Simulation summary

## C<sub>6</sub>H<sub>12</sub>PN<sub>3</sub> (space group #160)
r2SCAN+rVV10 results
electron effective mass in the ab plane: 0.89 m0
effective electron mass in the c direction: 0.81 m0

## Na4CeY3S8 (space group R-3m)
r²SCAN results
electron effective mass in the ab plane: 0.66 m0
effective electron mass in the c direction: 0.85 m0

## MnZrF6·5H2O (space group C2)
r2SCAN+U+rVV10 results
m<sub>e</sub>* along b: 6.9 m0

## CaAgScS<sub>3</sub> (space group #11)
r²SCAN results
electron effective mass m<sub>e</sub>* at 4° from a: 0.43 m0
m<sub>e</sub>* along b: 0.44 m0
electron effective mass m<sub>e</sub>* at 4° from the (001) normal: 2.4 m0

## C14H12MnN2O6 (space group P21/c)
r2SCAN+rVV10 results
m<sub>e</sub>* along b: 6.3 m0
m<sub>e</sub>* at 6° from c: 9.7 m0
conduction-band effective mass 6° off the bc-plane normal: 40 m0

## InGa<sub>2</sub>AlS<sub>6</sub> (space group #15)
r²SCAN results
electron effective mass m<sub>e</sub>* at 7° from a: 0.22 m0
m<sub>e</sub>* along b: 0.24 m0
electron effective mass m<sub>e</sub>* at 7° from the (001) normal: 0.27 m0

## C12H18ClNO2 (space group P21)
r2SCAN+rVV10 results
m<sub>e</sub>* along b: 1.5 m0
conduction-band effective mass along a: 1.6 m0

## CsNpV2O8 (space group C2/m)
r²SCAN results
m<sub>e</sub>* along b: 1.6 m0
conduction-band effective mass along a: 2.6 m0

## (C3H5ON2)(NO3) (space group Cc)
r2SCAN+rVV10 results
m<sub>e</sub>* along b: 9.9 m0
conduction-band effective mass 5° off the bc-plane normal: 13 m0
m<sub>e</sub>* at 5° from c: 25 m0

## CsZnBr<sub>3</sub> (space group #12)
r2SCAN+rVV10 results
conduction-band effective mass 19° off the bc-plane normal: 0.35 m0
m<sub>e</sub>* along b: 0.37 m0
m<sub>e</sub>* at 19° from c: 0.44 m0

## FeSe<sub>2</sub>O<sub>5</sub> (space group #60)
r2SCAN+U results
effective electron mass in the c direction: 1.2 m0
m<sub>e</sub>* along b: 1.9 m0
conduction-band effective mass along a: 4.2 m0

## Y<sub>2</sub>SiCl<sub>2</sub> (space group #166)
r2SCAN+rVV10 results
electron effective mass in the ab plane: 0.21 m0
effective electron mass in the c direction: 8.1 m0